DFT results

Calculations on trigonal Hf3SnCN (space group P-3m1) with r²SCAN yield a volume-normalized absorption cross section of a small nanosphere in water (400–700 nm) of 15 μm²/μm³ and a volume-normalized absorption cross section of a small nanosphere in water (700–1350 nm) of 4.9 μm²/μm³.

Calculations on La2Ni3RuAs4 (space group P-4m2) with r²SCAN yield a V/N of 17.4 Å^3/atom.

Calculations on C26H22Cu3N8O10 (space group P-1) with r2SCAN+rVV10 yield an elastic constant C24 of -0.7 GPa, an elastic constant C25 of 5.4 GPa, an elastic constant C26 of 2.8 GPa, an elastic constant C34 of -0.8 GPa, an elastic constant C35 of 4.8 GPa and an elastic constant C36 of 4.0 GPa.

Calculations on monoclinic Ti2Pt4Cu3 (space group C2/m) with r²SCAN yield an interband imaginary permittivity ε″ at 0.5 eV of 50, an interband imaginary permittivity ε″ at 0.75 eV of 35, an interband imaginary permittivity ε″ at 1 eV of 28, an interband imaginary permittivity ε″ at 1.25 eV of 30, an interband imaginary permittivity ε″ at 1.5 eV of 35 and an interband imaginary permittivity ε″ at 2 eV of 30.

With r²SCAN, we obtain for tetragonal Sr2CaAg (space group P4mm) a V/N of 39.1 Å^3/atom.

With r²SCAN, we obtain for rhombohedral Ca4HfNb3N8 (space group R-3m) an interband imaginary permittivity ε″ at 3 eV of 7.6 and an interband imaginary permittivity ε″ at 5 eV of 3.8.

Calculations on tetragonal Y2NiIrB2N2 (space group P-4m2) with r²SCAN yield an unscreened intraband plasma energy of 4.39 eV, a minimum Drude plasma frequency over polarization directions of 4.14 eV, a lowest volume plasmon energy Ep of 10.70 eV, a plasmonic FOM (−Re ε/Im ε) at 633 nm of 0.04, a fraction of incident sunlight absorbed by an opaque specimen of 52 % and a visible light transmittance of a 10 nm film of 51 %.

Calculations on tetragonal Sr2Pd3AuSi4 (space group P-4m2) with r²SCAN yield an unscreened intraband plasma energy of 4.90 eV, a lowest volume plasmon energy Ep of 14.66 eV, a plasmonic FOM (−Re ε/Im ε) at 633 nm of 0.70, a fraction of incident sunlight absorbed by an opaque specimen of 38 %, a visible light transmittance of a 10 nm film of 47 % and a width of the energy range where the principal components of Re ε differ in sign of 0.00 eV.

With r²SCAN, we obtain for Ag5Al2 (space group C2/c) a calculated energy gap of 0.00 eV.

Calculations on triclinic CoSb2S2O4F12 (space group P-1) with r2SCAN+U+rVV10 yield a band gap pressure coefficient of -19.8 meV/GPa, a calculated hydrostatic deformation potential of the gap (dE_g/dlnV) of 0.31 eV, a calculated logarithmic volume derivative of the minimum direct bandgap of 0.28 eV, a log-log slope of magnetic moment versus volume of -0.01 and a bulk modulus of 15.9 GPa.

Calculations on Cs2TlCu2Cl6 (space group C2/m) with r2SCAN+rVV10 yield a saturation magnetic polarisation Js of 0.034 T and a spin polarisation at the Fermi level of -100 %.

With r²SCAN, we obtain for hexagonal InGa4Bi (space group P6/mmm) a V/N of 23.1 Å^3/atom.

Calculations on tetragonal HfNbGe (space group I4/mmm) with r²SCAN yield a magnitude of the Nb quadrupole coupling constant of 22.4 MHz, a highest zero-field quadrupole resonance frequency of the Nb nuclei of 3.57 MHz, an electric field gradient Vzz at Ge of -1.63 ×10²¹ V/m², a quadrupole asymmetry parameter for germanium of 0.00, a magnitude of the Ge quadrupole coupling constant of 7.75 MHz and a highest zero-field quadrupole resonance frequency of the Ge nuclei of 1.29 MHz.

With r2SCAN+rVV10, we obtain for Ba5Ag2N2 (space group C2/m) an optical reflectivity R at 450 nm of 35 %, an optical reflectivity R at 550 nm of 36 %, an optical reflectivity R at 633 nm of 37 % and an optical reflectivity R at 650 nm of 37 %.

Calculations on monoclinic La2Pt2Al (space group C2/c) with r²SCAN yield a formation energy from the elements of -1.13 eV atom⁻¹.

With r2SCAN+rVV10, we obtain for trigonal SrUZrS6 (space group P-31c) a U–S nearest-neighbor distance of 2.54 Å, a Zr–S nearest-neighbor distance of 2.55 Å and a Sr–S nearest-neighbor distance of 2.99 Å.

With r2SCAN+rVV10, we obtain for orthorhombic KLiSb2Se4 (space group Cmcm) a calculated min. direct gap of 0.33 eV and a calculated band gap with SOC of 0.16 eV.

With r2SCAN+rVV10, we obtain for Na2BaPbBr6 (space group R3) an effective mass of holes in the a–b plane of 3.2 m0 and a c-axis hole effective mass of 3.3 m0.

With r²SCAN, we obtain for orthorhombic BaCu2Se2 (space group Fddd) a Ba 5p electron count per atom (filled states) of 6.0, a DOS-weighted average of E − E_VBM over occupied Ba 5p states of -13.99 eV, a Cu 3d electron count per atom (filled states) of 9.8, a DOS-weighted average of E − E_VBM over occupied Cu 3d states of -2.25 eV, a Se 4p electron count per atom (filled states) of 5.2 and a DOS-weighted average of E − E_VBM over occupied Se 4p states of -3.69 eV.

With r²SCAN, we obtain for rhombohedral Sr2Ni15Zn2 (space group R-3m) a formation energy from the elements of -0.02 eV atom⁻¹.

With r²SCAN, we obtain for Rb3Ba2NpO6 (space group C2/m) a formation energy from the elements of -2.56 eV atom⁻¹.

Calculations on tetragonal YbCuSb2 (space group P4/nmm) with r²SCAN yield a ρ × λ (worst axis) of 32.2 ×10⁻¹⁶ Ω m².

Calculations on monoclinic Pb3(IO3)2Cl4 (space group C2/c) with r²SCAN yield a B0 of 28 GPa.

Calculations on rhombohedral Rb2GaVF6 (space group R-3m) with HSE06 yield a calculated energy gap of 3.64 eV.